First-principles data

## Al$_{4}$SbAs$_{3}$ (P$\bar{4}$3m)
PET-OMat-S+D3(BJ) (machine-learned potential) results
mean lattice thermal conductivity at 300 K: 39.91 W/(m K)
mean lattice thermal conductivity at 300 K with a single isotope of each element: 40.37 W/(m K)